formula, space group, functional, result, lab value
rhombohedral MgCrF6, "R-3, rhombohedral", r²SCAN, theoretical density 3.29 g/cm³; signed distance to the hull of all other phases (positive above) -41 meV atom⁻¹; atomisation energy per atom 4.48 eV per atom, -
antifluorite Rb2O, -, r²SCAN, theoretical density 4.04 g/cm³; signed distance to the hull of all other phases (positive above) -129 meV atom⁻¹; atomisation energy per atom 2.50 eV per atom, "density = 4 g/cm³, cohesive energy = 179.8 kcal/mol, or 2.599 eV per atom (experimental atomization energy per formula unit)"
tetragonal ordered CdSn0.5Si0.5As2, "I-4, tetragonal", r²SCAN+rVV10, theoretical density 5.41 g/cm³; signed distance to the hull of all other phases (positive above) 2 meV atom⁻¹; atomisation energy per atom 3.08 eV per atom, -
cubic Ru3Ge7, "Im-3m, cubic", r²SCAN, theoretical density 8.25 g/cm³; signed distance to the hull of all other phases (positive above) 88 meV atom⁻¹; atomisation energy per atom 4.76 eV per atom; density of states at the Fermi level 0.42 per eV per atom, -
monoclinic Ca3LaNi2, "C2/m, monoclinic", r²SCAN, theoretical density 3.58 g/cm³; signed distance to the hull of all other phases (positive above) 25 meV atom⁻¹; atomisation energy per atom 3.36 eV per atom; density of states at the Fermi level 0.82 per eV per atom, -
cubic AgTe3, "Im-3m, cubic", r²SCAN, theoretical density 7.13 g/cm³; signed distance to the hull of all other phases (positive above) 28 meV atom⁻¹; atomisation energy per atom 2.43 eV per atom; density of states at the Fermi level 0.63 per eV per atom, -
trigonal ordered Mg0.8Cd0.2Se, "P3m1, trigonal", r²SCAN, theoretical density 3.74 g/cm³; signed distance to the hull of all other phases (positive above) 2 meV atom⁻¹; atomisation energy per atom 3.38 eV per atom, -
tetragonal Ti2SbO2, "I4/mmm, tetragonal", r²SCAN, theoretical density 5.97 g/cm³; signed distance to the hull of all other phases (positive above) 127 meV atom⁻¹; atomisation energy per atom 5.66 eV per atom; density of states at the Fermi level 0.24 per eV per atom, -